Task: estimate the r2SCAN+rVV10 result for CsKAg4Te2Se (space group P4/nmm, No. 129).
Answer: mass per unit volume 6.16 g/cc, decomposition energy ΔE_d (compound minus competing phases) 87 meV/atom and cohesive energy 2.95 eV/atom